Computed values

Formula	System	Functional	Remark	Result
low-density a-InGaZnO4 (ρ = 5.24 g/cm³)	O atom (bonded to 2 In and 1 Ga; 2.68 Å from the defect) at an O vacancy (charge 0; the missing O was bonded to 1 Ga and 3 Zn; nearest metals Ga at 1.6 Å, Zn at 1.7 Å, Zn at 2.5 Å, Zn at 2.6 Å and Zn at 3.7 Å)	HSE06 on r²SCAN geometries	such values missed their lab check; a learned potential made the glass	electric quadrupole coupling constant C_Q of the O-17 nucleus 6.29 MHz
amorphous multicomponent oxide with In, Ga and Zn cations in a mole ratio of 2:2:1	O atom (bonded to 1 In, 1 Ga and 1 Zn; 3.13 Å from the defect) at interstitial H (charge -1; as H on metal; nearest metals Ga at 1.6 Å, In at 2.5 Å, Zn at 3.3 Å, Zn at 3.3 Å and In at 3.3 Å)	LAK on r²SCAN geometries	such values missed their lab check; a learned potential made the glass; usually not the lowest form at this charge	electric quadrupole coupling constant C_Q of the O-17 nucleus 4.41 MHz
amorphous multicomponent oxide with In, Ga and Zn cations in a mole ratio of 2:1:3	O atom (bonded to 1 In and 3 Zn; 3.96 Å from the defect) at interstitial H (charge -1; as a hydroxyl; nearest metals Zn at 2.5 Å, Zn at 2.6 Å, In at 2.7 Å, In at 2.9 Å and Zn at 2.9 Å)	DFT-r2SCAN	such values missed their lab check; a learned potential made the glass; it may ionize in a larger cell; metals trap two of the electrons, and in HSE06 such forms are almost never as stable as charge +1	electric quadrupole coupling constant C_Q of the O-17 nucleus -2.22 MHz; asymmetry η_Q of the quadrupole coupling tensor 0.59
amorphous ternary oxide containing indium and gallium in a mole ratio of 3 to 1	O atom (bonded to 3 In and 1 Ga; 1.64 Å from the defect) at an O vacancy (charge +2; the missing O was bonded to 4 In and 1 Ga; nearest metals Ga at 2.2 Å, In at 2.2 Å, In at 2.4 Å, In at 2.5 Å and In at 2.6 Å)	DFT-r2SCAN	such values missed their lab check; a learned potential made the glass; includes a lasting rearrangement of the glass	electric quadrupole coupling constant C_Q of the O-17 nucleus 2.36 MHz; asymmetry η_Q of the quadrupole coupling tensor 0.86
amorphous multicomponent oxide with In, Ga and Zn cations in a mole ratio of 2:1:1	O atom (bonded to 1 In, 1 Ga and 2 Zn at 1.86 to 2.24 Å), pristine structure from quench run 2	LAK on r²SCAN geometries	such values missed their lab check; a learned potential made the glass	electric quadrupole coupling constant C_Q of the O-17 nucleus -1.86 MHz
amorphous multicomponent oxide with In, Ga and Zn cations in a mole ratio of 2:1:2	O atom (bonded to 2 In and 2 Zn; 3.31 Å from the defect) at an O vacancy (charge +2; the missing O was bonded to 2 In and 1 Zn; nearest metals In at 2.1 Å, In at 2.4 Å, Zn at 2.7 Å, Ga at 3.1 Å and Zn at 3.4 Å)	DFT-r2SCAN	such values missed their lab check; a learned potential made the glass	electric quadrupole coupling constant C_Q of the O-17 nucleus -4.53 MHz; asymmetry η_Q of the quadrupole coupling tensor 0.29
amorphous In-Ga-Zn oxide (In:Ga:Zn = 1:1:4)	O atom (bonded to 1 Ga and 3 Zn; 3.59 Å from the defect) at interstitial H (charge -1; as H on metal; nearest metals Ga at 1.6 Å, In at 2.2 Å, Zn at 2.5 Å, In at 3.4 Å and Ga at 3.5 Å)	LAK on r²SCAN geometries	such values missed their lab check; a learned potential made the glass; usually not the lowest form at this charge; includes a lasting rearrangement of the glass; the sign means little, as η is near 1	electric quadrupole coupling constant C_Q of the O-17 nucleus 1.42 MHz
amorphous multicomponent oxide with In, Ga and Zn cations in a mole ratio of 5:1:6	O atom (bonded to 1 In, 1 Ga and 1 Zn at 1.81 to 2.08 Å), pristine structure from quench run 4	r²SCAN with semicore states	such values missed their lab check; a learned potential made the glass	electric quadrupole coupling constant C_Q of the O-17 nucleus 5.26 MHz
amorphous In-Ga-Zn oxide (In:Ga:Zn = 3:1:1)	O atom (bonded to 1 In, 1 Ga and 1 Zn; 2.98 Å from the defect) at an O vacancy (charge 0; the missing O was bonded to 2 In and 1 Zn; nearest metals In at 2.0 Å, Zn at 2.1 Å, In at 2.6 Å, In at 2.7 Å and Ga at 3.4 Å)	LAK on r²SCAN geometries	such values missed their lab check; a learned potential made the glass; it may ionize in a larger cell	electric quadrupole coupling constant C_Q of the O-17 nucleus -2.71 MHz
Ga2O3 (amorphous)	O atom (bonded to 3 Ga; 2.12 Å from the defect) at interstitial H (charge -1; as a hydroxyl; nearest metals Ga at 2.3 Å, Ga at 2.5 Å, Ga at 2.6 Å, Ga at 2.9 Å and Ga at 3.2 Å)	DFT-r2SCAN	such values missed their lab check; a learned potential made the glass; metals trap two of the electrons, and in HSE06 such forms are almost never as stable as charge +1; includes a lasting rearrangement of the glass	electric quadrupole coupling constant C_Q of the O-17 nucleus 5.12 MHz; asymmetry η_Q of the quadrupole coupling tensor 0.37
In2O3 (amorphous)	O atom (bonded to 4 In; 2.59 Å from the defect) at an O vacancy (charge +2; the missing O was bonded to 4 In; nearest metals In at 2.5 Å, In at 2.6 Å, In at 2.6 Å, In at 2.8 Å and In at 3.3 Å)	HSE06 on r²SCAN geometries	such values missed their lab check; a learned potential made the glass	electric quadrupole coupling constant C_Q of the O-17 nucleus 2.70 MHz
amorphous ternary oxide containing indium and gallium in a mole ratio of 1 to 5	O atom (bonded to 1 In and 2 Ga; 2.97 Å from the defect) at an O vacancy (charge +2; the missing O was bonded to 3 Ga; nearest metals Ga at 2.0 Å, Ga at 2.1 Å, Ga at 2.5 Å, In at 3.0 Å and Ga at 3.3 Å)	LAK on r²SCAN geometries	such values missed their lab check; a learned potential made the glass; the sign means little, as η is near 1	electric quadrupole coupling constant C_Q of the O-17 nucleus 4.89 MHz
amorphous In-Ga-Zn oxide (In:Ga:Zn = 5:1:3)	O atom (bonded to 3 In and 1 Zn at 1.95 to 2.21 Å), defect-free, quenched sample 1	r²SCAN with semicore states	such values missed their lab check; a learned potential made the glass; the sign means little, as η is near 1	electric quadrupole coupling constant C_Q of the O-17 nucleus 1.82 MHz
amorphous multicomponent oxide with In, Ga and Zn cations in a mole ratio of 1:3:2	O atom (bonded to 2 Ga and 1 Zn; to 3 Ga without the defect; 1.59 Å from the defect) at an O vacancy holding one H (charge +1; as H on metal; the missing O was bonded to 2 Ga and 1 Zn; nearest metals Ga at 1.7 Å, Zn at 1.9 Å, Ga at 2.1 Å, Ga at 2.9 Å and In at 3.5 Å)	LAK on r²SCAN geometries	such values missed their lab check; a learned potential made the glass	electric quadrupole coupling constant C_Q of the O-17 nucleus 4.68 MHz
amorphous multicomponent oxide with In, Ga and Zn cations in a mole ratio of 10:1:1	O atom (of a hydroxyl; neighbours In at 2.20 Å (which has 5 O), In at 2.22 Å (6 O), In at 2.25 Å (5 O); H at 0.971 Å; 0.97 Å from the defect) at interstitial H (charge -1; as a hydroxyl; nearest metals In at 2.4 Å, In at 2.5 Å, In at 2.5 Å, In at 2.6 Å and In at 3.1 Å)	DFT-r2SCAN	such values missed their lab check; a learned potential made the glass; it may ionize in a larger cell; metals trap two of the electrons, and in HSE06 such forms are almost never as stable as charge +1; includes a lasting rearrangement of the glass	electric quadrupole coupling constant C_Q of the O-17 nucleus -4.83 MHz; asymmetry η_Q of the quadrupole coupling tensor 0.34
amorphous ternary oxide containing gallium and zinc in a mole ratio of 1 to 5	O atom (of a hydroxyl; neighbours Zn at 1.92 Å (which has 4 O), Zn at 2.07 Å (4 O), Zn at 2.09 Å (4 O); H at 0.997 Å; 1.0 Å from the defect) at interstitial H (charge +1; as a hydroxyl; nearest metals Zn at 2.3 Å, Zn at 2.4 Å, Zn at 2.5 Å, Zn at 2.7 Å and Zn at 3.0 Å)	LAK on r²SCAN geometries	such values missed their lab check; a learned potential made the glass	electric quadrupole coupling constant C_Q of the O-17 nucleus -4.70 MHz; asymmetry η_Q of the quadrupole coupling tensor 0.68
amorphous multicomponent oxide with In, Ga and Zn cations in a mole ratio of 4:1:1	O atom (bonded to 3 In; 1.87 Å from the defect) at interstitial H (charge -1; as a hydroxyl; nearest metals Ga at 2.3 Å, In at 2.4 Å, In at 2.6 Å, Zn at 2.7 Å and In at 2.7 Å)	HSE06 on r²SCAN geometries	such values missed their lab check; a learned potential made the glass; metals trap two of the electrons, and in HSE06 such forms are almost never as stable as charge +1	electric quadrupole coupling constant C_Q of the O-17 nucleus 3.83 MHz
amorphous In-Ga-Zn oxide (In:Ga:Zn = 3:2:1)	O atom (bonded to 2 In and 1 Ga; 3.44 Å from the defect) at interstitial H (charge -1; as H on metal; nearest metals Ga at 1.6 Å, In at 2.5 Å, In at 2.7 Å, Ga at 3.2 Å and Ga at 3.3 Å)	HSE06 on r²SCAN geometries	such values missed their lab check; a learned potential made the glass; usually not the lowest form at this charge; includes a lasting rearrangement of the glass	electric quadrupole coupling constant C_Q of the O-17 nucleus 5.60 MHz
amorphous ternary oxide containing gallium and zinc in a mole ratio of 5 to 1	O atom (neighbours Ga at 1.93 Å (which has 5 O), Ga at 1.93 Å (4 O), Ga at 2.00 Å (5 O); 2.69 Å from the defect) at an O vacancy holding one H (charge +1; as H on metal; the missing O was bonded to 3 Ga; nearest metals Ga at 1.8 Å, Ga at 2.2 Å, Ga at 2.4 Å, Ga at 3.3 Å and Ga at 3.5 Å)	LAK on r²SCAN geometries	such values missed their lab check; a learned potential made the glass	electric quadrupole coupling constant C_Q of the O-17 nucleus 4.90 MHz; asymmetry η_Q of the quadrupole coupling tensor 0.31
amorphous In-Ga-Zn oxide (In:Ga:Zn = 4:2:3)	O atom (bonded to 1 In and 3 Zn; 2.95 Å from the defect) at interstitial H (charge +1; as a hydroxyl; nearest metals Zn at 2.3 Å, Zn at 2.6 Å, Zn at 2.7 Å, In at 2.8 Å and In at 2.8 Å)	LAK on r²SCAN geometries	such values missed their lab check; a learned potential made the glass	electric quadrupole coupling constant C_Q of the O-17 nucleus -2.95 MHz
amorphous ternary oxide containing indium and gallium in a mole ratio of 2 to 1	O atom (bonded to 4 In; 2.87 Å from the defect) at an O vacancy (charge +2; the missing O was bonded to 2 In and 1 Ga; nearest metals Ga at 1.8 Å, In at 2.5 Å, In at 2.6 Å, In at 2.9 Å and In at 3.4 Å)	LAK on r²SCAN geometries	such values missed their lab check; a learned potential made the glass; includes a lasting rearrangement of the glass	electric quadrupole coupling constant C_Q of the O-17 nucleus 2.83 MHz
amorphous multicomponent oxide with In, Ga and Zn cations in a mole ratio of 3:1:2	O atom (bonded to 4 In; 3.24 Å from the defect) at an O vacancy (charge +2; the missing O was bonded to 2 In, 1 Ga and 1 Zn; nearest metals In at 2.1 Å, In at 2.3 Å, Ga at 2.4 Å, Zn at 2.9 Å and Ga at 3.3 Å)	HSE06 on r²SCAN geometries	such values missed their lab check; a learned potential made the glass; includes a lasting rearrangement of the glass	electric quadrupole coupling constant C_Q of the O-17 nucleus 1.73 MHz
amorphous multicomponent oxide with In, Ga and Zn cations in a mole ratio of 1:2:1	O atom (bonded to 1 Ga and 2 Zn; to 2 Ga and 1 Zn without the defect; 3.40 Å from the defect) at interstitial H (charge +1; as a hydroxyl; nearest metals Ga at 2.4 Å, Ga at 2.4 Å, Ga at 2.7 Å, Ga at 2.8 Å and Ga at 3.2 Å)	HSE06 on r²SCAN geometries	such values missed their lab check; a learned potential made the glass; includes a lasting rearrangement of the glass	electric quadrupole coupling constant C_Q of the O-17 nucleus -3.18 MHz
amorphous ternary oxide containing indium and zinc in a mole ratio of 1 to 5	O atom (bonded to 2 In and 2 Zn; 2.96 Å from the defect) at interstitial H (charge +1; as a hydroxyl; nearest metals Zn at 2.4 Å, In at 2.8 Å, Zn at 2.8 Å, Zn at 2.8 Å and In at 2.9 Å)	HSE06 on r²SCAN geometries	such values missed their lab check; a learned potential made the glass; includes a lasting rearrangement of the glass	electric quadrupole coupling constant C_Q of the O-17 nucleus 1.27 MHz